DFT results

orthorhombic Zn₇S₆Se (Imm2, orthorhombic), -1% biaxial strain in the (001) plane by mBJ => calculated band gap 3.3 eV
orthorhombic ordered Mg₀.₅Zn₀.₅O (Pmc2₁, orthorhombic), +3% uniaxial strain along [100], other dimensions held by AM05 => energy relative to the unstrained cell 6.522 meV/atom, uniaxial stress, positive in tension 5.601 GPa
GaTe, two-dimensional crystal, +0.8% biaxial strain in its plane by HSE06 hybrid DFT => ionization potential 5.7 eV
monoclinic HfGe₂SiO₈ (Pm, monoclinic), +1.6% biaxial strain in the (001) plane, other dimensions held by r²SCANh => calculated band gap 3.2 eV
orthorhombic ordered Ba₀.₅Sr₀.₅Al₄ (Cmmm, orthorhombic) by MACE-MPA-0 (machine-learned potential) => energy of formation -0.2 eV per atom
trigonal SrAs₂O₆ (P3̄1m, trigonal) by DFT (PBEsol) => elastic constant C33 149.8 GPa, elastic constant C44 47.88 GPa, Poisson's ratio (Hill average) 0.281, longitudinal speed of sound in a polycrystal 6.435 km/s, transverse speed of sound in a polycrystal 3.551 km/s, elastic Debye temperature 506.7 K
cubic perovskite MgSnO₃, at 10 GPa by DFT (PBEsol) => volume 12 Å³ per atom
Cr3Fe3Ge2 (Amm2) by DFT (PBEsol) => lattice constant a 4.136 Å, lattice constant b 5.022 Å, lattice constant c 8.944 Å, density 8.381 g/cm³, mean distance to the nearest neighbour 2.474 Å, shortest distance from Cr to its first shell of neighbours 2.454 Å